Computed values

According to r²SCAN+rVV10, the 119Sn Mössbauer spectrum of Li3USn2Te6 (lithium uranium tin telluride) (C2/m, no. 12) has a chemical isomer shift of tin relative to SnO2 or CaSnO3 of 3.57 mm/s, a quadrupole splitting (QS) at the Sn site of 0.08 mm/s, a main component V_zz of the EFG tensor at Sn of -0.87 ×10²¹ V/m² and an asymmetry parameter of the electric field gradient at Sn of 0.58.
According to DFT-r2SCAN, the 119Sn Mössbauer spectrum of K2Sn(SO4)2 (R-3m, no. 166) has a chemical isomer shift of tin relative to SnO2 or CaSnO3 of 4.66 mm/s, a quadrupole splitting (QS) at the Sn site of 0.51 mm/s, a main component V_zz of the EFG tensor at Sn of -6.15 ×10²¹ V/m² and an asymmetry parameter of the electric field gradient at Sn of 0.00.
At the DFT-r2SCAN level, the 119Sn Mössbauer spectrum of Sc-In-Sn compound Sc2InSn (P4/mmm, no. 123) shows a chemical isomer shift of tin relative to SnO2 or CaSnO3 of 1.84 mm/s, a quadrupole splitting (QS) at the Sn site of 1.39 mm/s, a main component V_zz of the EFG tensor at Sn of -16.7 ×10²¹ V/m² and an asymmetry parameter of the electric field gradient at Sn of 0.00.
At the DFT-r2SCAN level, the 119Sn Mössbauer spectrum of Nb4SnC2N (P-6m2, no. 187) shows a chemical isomer shift of tin relative to SnO2 or CaSnO3 of 2.02 mm/s, a quadrupole splitting (QS) at the Sn site of 2.24 mm/s, a main component V_zz of the EFG tensor at Sn of -27.1 ×10²¹ V/m² and an asymmetry parameter of the electric field gradient at Sn of 0.00.